Computed values

SnZnCl6 (P3, no. 143) by PET-MAD-S 1.6+D3(BJ) (machine-learned potential) → bulk modulus 26 GPa
Ga5NP2As2 (R3m, no. 160) by GFN1-xTB (tight binding) → volume 21.2 Å³/atom
MnCu5As (P4/mmm) by MGGAC → density of states within about 0.2 eV of the Fermi level 0.447 states/eV per atom, spin polarisation near the Fermi level -15.99 %, largest spin moment on one atom 4.058 μB
CoFe5Mn2 (Imm2, no. 44) by MEAM (force field) (remark: without LO-TO splitting) → highest zone-center phonon frequency 275 cm-1
CrMgBr6 (R-3, no. 148) by DFT (r2SCAN) → density of states within about 0.2 eV of the Fermi level 0.545 states/eV per atom, spin polarisation near the Fermi level 84.56 %, largest spin moment on one atom 2.637 μB
Be2BO3H (R-3c, no. 167), -1.5% biaxial strain in the (0001) plane by r2SCAN+rVV10 → volume 9.3 Å³/atom
NiIr (Pm-3m, no. 221) by DFT-PBEsol (remark: without LO-TO splitting) → highest zone-center phonon frequency 241 cm-1
Te2SeSO8 (Cm, no. 8), -0.5% uniaxial strain along [010] by DFT (r2SCAN) → longest distance from O to its first shell of neighbours 2.054 Å, mean transverse strain 0.109 %
Ge3Bi2Se2Te4 (R3m, no. 160) by OFR2 → density of states within about 0.4 eV of the Fermi level 0.205 states/eV per atom
anti-CdCl2-type yttrium hypocarbide, +0.75% biaxial strain in the (10-10) plane by DFT (r2SCAN) → computed band gap 0.00 eV; vs experiment: unstrained Y2C (R-3m): band gap 0 eV (metallic, no gap)
TiCa2O4 (I4/mmm, no. 139) by DFT (r2SCAN) → volume 12.5 Å³/atom
Mo2CoGe (F-43m), on the lattice of Fe2CoGe by TASK → net magnetic moment 0.22 μB/atom
Ga5NPAs3 (Cm), at 8 GPa by hybrid DFT (HSE06) → longest distance from N to its first shell of neighbours 2.085 Å, change in volume -7.467 %
cubic Al3Pu by DFT (r2SCAN) → volume 18.9 Å³/atom
HgAgKS2 (C2/m, no. 12), +3% biaxial strain in the (010) plane by SevenNet-l3i5 (machine-learned potential) → volume 29.8 Å³/atom
Zn3Hg3Se4Te2 (P3m1, no. 156), +3% biaxial strain in the (0001) plane by SOGGA → computed band gap 0.00 eV
layered hexagonal MoMgN2, +3% biaxial strain in the (0001) plane, other dimensions held by optB88-vdW → hole mass (harmonic mean over directions) 0.421 m_e
EuNi4Sb2 (I4/mcm) by DFT-PBEsol → net magnetic moment 0.99 μB/atom
SOCl2 (P21/m) by r2SCAN+D3(BJ) (remark: doubtful) → mean electron effective mass 2.46 m_e
Al2Mn3B2 (Cmmm, no. 65), spins ferromagnetic by HISS → density of states within about 0.4 eV of the Fermi level 0.210 states/eV per atom, spin polarisation near the Fermi level -28.72 %, largest spin moment on one atom 3.393 μB
NbCuO3 (P21/c, no. 14), +1.6% biaxial strain in the (100) plane by DFT-PBEsol → onset of strong absorption (10 per μm) 1.474 eV, refractive index at 589 nm 3.224, refractive index at 193 nm 1.905, extinction coefficient at 193 nm 1.483
Al5Ga2P7 (R3m, no. 160), -2% uniaxial strain along [11-20] by SevenNet-l3i5+D3(BJ) (machine-learned potential) → energy relative to the unstrained cell 2.862 meV/atom, uniaxial stress, positive in tension -2.265 GPa
C6H15Cl3CuN2O (Pna21, no. 33) by B1WC → largest spin moment on one atom 0.629 μB
cubic PbZrO3 (Pm-3m) by hybrid DFT (HSE06) → computed band gap 3.50 eV
PtCo4Ti5 (P4/mmm, no. 123) by SevenNet-0 (machine-learned potential) → formation energy -0.51 eV/atom
Mo6Al7 (R-3m), +2% uniaxial strain along [0001] by DFT (r2SCAN) → volume 15.0 Å³/atom
CuK2C2O6 (Fdd2, no. 43) by DFT-PBEsol (remark: doubtful) → mean electron effective mass 4.67 m_e
Zn3SiO2F6 (P-3m1, no. 164) by HSE06+D3 → volume 12.5 Å³/atom
Cu5NiIr2 (C2/m, no. 12), on the lattice of Co2NiCu5 by DFT-PBEsol → density of states within about 0.2 eV of the Fermi level 0.663 states/eV per atom, largest spin moment on one atom 0.000 μB
Ag7Mo (I4/mmm, no. 139) by MACE-MPA-0 (machine-learned potential) (remark: not the ground state) → formation energy 0.35 eV/atom
NiCoFe5 (Cm, no. 8), -3% biaxial strain in the (100) plane by DFT (r2SCAN) → volume 11.2 Å³/atom
GaV2C (P63/mmc, no. 194), +1% biaxial strain in the (0001) plane by hybrid DFT (HSE06) → computed band gap 0.00 eV